Calculated properties

At the HSE06 on r2SCAN geometries level, a Zn atom (bonded to 4 O; 3.83 Å from the defect) at an O vacancy (charge +2; the missing O was bonded to 1 In, 1 Ga and 2 Zn; nearest metals Zn at 1.9 Å, Ga at 2.1 Å, Zn at 2.5 Å, In at 3.0 Å and Ga at 3.1 Å) in amorphous InGaZnO₄ (remark: such values missed their lab check; a learned potential made the glass) shows a ⁶⁷Zn C_Q of 21.7 MHz.